First-principles data

Cs2BaHfS4 (P-3m1) by PBE => electronic density of states near the Fermi level (within about 0.2 eV) 0.824 states/eV per atom
Sr2TiRuO6 (I4/m), +0.8% equibiaxial strain in (001) by AM05 => electronic density of states near the Fermi level (within about 0.2 eV) 0.344 states/eV per atom, spin polarization near the Fermi level -28.51 %, maximum local spin moment 1.264 μB
Ta4C3N (Pm-3m) by r2SCAN (remark: doubtful) => electronic density of states near the Fermi level (within about 0.2 eV) 0.317 states/eV per atom
Fe2CoNi (P4/mmm), -1% biaxial strain in the (001) plane by r2SCAN => electronic density of states near the Fermi level (within about 0.2 eV) 0.886 states/eV per atom, average vF 3.358 10⁵ m/s, spin polarization near the Fermi level -70.93 %, maximum local spin moment 3.260 μB
WMoS6 (P4mm) by rSCAN (remark: doubtful) => electronic density of states near the Fermi level (within about 0.2 eV) 0.220 states/eV per atom
Mn4N (Pm-3m) by WC (remark: doubtful) => electronic density of states near the Fermi level (within about 0.2 eV) 0.952 states/eV per atom, spin polarization near the Fermi level 59.62 %, maximum local spin moment 2.775 μB; vs measured: ordered moment = 3.9 μB (for Mn, corner Mn site)
InGaPSb (P3m1), -1.6% biaxial strain in the (0001) plane by WC => electronic density of states near the Fermi level (within about 0.2 eV) 0.204 states/eV per atom, average vF 3.621 10⁵ m/s
Ni6GaBi (Pmm2), (010) plane strained biaxially by +4.5%, remaining dimensions unchanged by LDA (remark: doubtful) => electronic density of states near the Fermi level (within about 0.2 eV) 1.007 states/eV per atom